Q: What does r2SCAN on r2SCAN+rVV10 geometries give for a Pt atom (in C2H6Pt; bonded to 2 C, and to 2 Si and 2 Ni of the surface) of reacted Pt(MeCp)Me3 (split into C2H6Pt (on Ni and Si), C6H7 (on Ni and Si) and CH3 (on Si)) on clean NiSi(010) slab (Miller indices referred to the Pnma cell with b shortest) (0.89 nm⁻² coverage) (remark: the thin slab distorts; the surface is metastable, as it has a lower form; other products may be lower)?
A: The atoms-in-molecules (AIM) charge on Pt in the ground state is -0.64 e, the net Bader charge of the core-ionized platinum atom, core-hole charge included is -0.52 e and the ΔN_Bader of the adsorbate (core-hole state minus ground state, overestimates charge transfer) is 0.86.

Q: What does r²SCAN give for vacancy-mediated migration of Pt in ScAl (Pm-3m) (on the Al sublattice, in a pair with one Al vacancy)?
A: The q_Bader(Pt) at the transition state is -2.57 e, the transition-state platinum magnetic moment is 0 μ_B, the defect relaxation volume in the saddle-point configuration is 5.6 Å³, the minimum Pt-Sc distance at the transition state is 2.76 Å and the minimum Pt-Al distance at the transition state is 3.08 Å.